Computed values

## B atom dissolved interstitially in amorphous NbN, relaxed from the largest voids, mean over sites
r2SCAN results
remark: this method missed its lab check; a learned potential made the glass; single hops understate the barrier to diffusion
barrier of the easiest single hop: 1.26 eV
solution energy at the easiest hop's saddle (against bulk B): 1.59 eV

## hydroxylated monoclinic HfO₂(1̄11) with 2.3 terminal and 2.3 bridging OH/nm², reaction O-H* + CoCp2 → O-Co(C5H5)* + CpH (first ligand exchange), 1.31 nm² cell
rev-vdW-DF2//r2SCAN+rVV10 results
remark: not checked against measurements; its electronic state is in doubt
reaction energy (from the separated reactants to the separated products): 0.72 eV
desorption energy of the gaseous product: 0.62 eV

## gas-phase reaction Pt(CH₂CHCH₂)₂ + SiH₃N(CH₃)₂ → Pt(CH₂CHCH₂)(N(CH₃)₂) + SiH₃CH₂CHCH₂
ωB97M-V//ωB97X-D3(BJ) results
remark: not checked against measurements
transition-state enthalpy at 298 K (relative to the separated reactants, singlet path, step 2 of 2): 97.1 kJ/mol

## SiO2 on Si(001) (model 3), Si dangling bond (backed by three Si, a centre of the Pb family) with added CH3 near the interface, 0.9 Å into the Si from interface 1
HSE06 results
remark: one site in one model; its depth differs with its charge
net spin moment (charge state 0): 0.00 μB

## amorphous MgSiO₃ network, reaction Mg-O + NH3 → Mg-NH2 + H-O of one molecule with one Mg-O bond, at one 1.97 Å bond picked for a low transition state, with the attacked Mg bonded to 4 O, and the leaving O to 1 Si and 2 Mg at angles of 91° and 141° to the bond
transition-state theory on r2SCAN+rVV10 results
remark: not checked against measurements; a learned potential made the glass; other bonds change too; the attacked bond doesn't fully break; no tunnelling or back reaction
log10 of the prefactor in s⁻¹ (including the zero-point term, 25 °C): 13.5
log10 of the prefactor in s⁻¹ (including the zero-point term, 400 °C): 13.2
log10 of the prefactor in s⁻¹ (including the zero-point term, 900 °C): 13.2

## acid dissociation [TiO(C₄H₆O₆)(H₂O)₄]²⁺ ⇌ [Ti(C₄H₅O₆)(OH)₂(H₂O)₂]⁺ + H₂O + H⁺ in water, ligand, in any protonation state: L-tartrate
r2SCAN-D4/SMD//B3LYP-D4 with no outer waters and a literature proton hydration energy results
remark: the same calculation in ωB97M-V/SMD missed its lab check; the method's mean absolute error on like measurements is 4.0 log units
pKa at 25 °C: -8.8

## IrAl₃ [P6₃/mmc], suspended 0.56 nm diameter [101̄0]-oriented nanowire, 12 atoms per repeat, as Al9Ir3
r2SCAN results
remark: partly reconstructed from the ideal cut
mean change in bond length on relaxing from the ideal cut: 1.0 %
largest distance between nuclei across the wire: 4.8 Å

## 4H-SiC, V_{Si}–Al_{Si} complex, on the hexagonal site of Si and the quasi-cubic site of Si, net spin 2 μB at charge -1 and 3 μB at charge -2
HSE06 + one-dimensional multiphonon theory results
remark: the same atoms are lower as another defect; the spin is unsure; may be a broken-symmetry spin state; the pair isn't bound at some charges; other routes probably dominate; depends on where the coupling is taken; such values missed their lab check badly, and real capture can be far faster
direct multiphonon capture cross-section at 300 K (hole capture at charge -2): 2e-24 cm²
direct multiphonon capture cross-section at 150 K (hole capture at charge -2): 2e-24 cm²
direct multiphonon capture cross-section at 450 K (hole capture at charge -2): 4.1e-24 cm²
direct multiphonon capture coefficient at 300 K (hole capture at charge -2): 1.8e-17 cm³/s
activation energy of the capture cross-section near 300 K (hole capture at charge -2): 0.03 eV

## SiH3Cl adsorbed on Co/Si-terminated CoSi(100) precovered with 1.9 (Cp) per nm², 1.56 nm² cell
RPBE//rev-vdW-DF2 results
remark: the same calculation in rev-vdW-DF2 missed its lab check on clean surfaces; it may split as it lands
adsorption energy (negative if bound): -0.72 eV

## the sublimation Al2(C9H14N2)2(Me)2(s) → Al2(C9H14N2)2(Me)2(g) (C9H14N2 has SMILES CC(C)(C)[N-]Cc1ccc[n-]1), molecular crystal, space group P21/c, 4 formula units per primitive cell
PBE0-D4//rev-vdW-DF2 results
remark: the same calculation in rev-vdW-DF2 missed its lab check on differences between like compounds
static sublimation energy (no vibrations): 127.5 kJ/mol
sublimation enthalpy at 298 K (estimated as the static energy minus 2RT): 122.5 kJ/mol
D4 dispersion part of the static sublimation energy: 134.7 kJ/mol

## 3C-SiC (F-43m) with Tl on 1.56% of the C sites (7.6×10²⁰ cm⁻³), periodic array of neutral dopants, at the undoped r2SCAN lattice, no spin-orbit coupling
r2SCAN results
remark: not checked against measurements; its carriers are neither clearly free nor bound
calculated mean energy of the lowest majority-spin impurity band in the gap (above the valence band edge): 1.19 eV
calculated bottom of the lowest majority-spin impurity band in the gap (above the valence band edge): 1.04 eV
calculated top of the lowest majority-spin impurity band in the gap (above the valence band edge): 1.62 eV
filling of the lowest majority-spin impurity band in the gap: 100 %
share on Tl of the lowest majority-spin impurity band in the gap: 30 %
share on Tl's neighbors of the lowest majority-spin impurity band in the gap: 25 %

## amorphous In-Ga-Zn-O (In:Ga:Zn = 3:1:1), In atom (bonded to 5 O at 2.07 to 2.18 Å), defect-free, quenched sample 6
r2SCAN results
remark: such values missed their lab check, which had only other elements; a learned potential made the glass
quadrupole coupling C_Q of ¹¹⁵In: 114 MHz
field-gradient asymmetry η: 0.48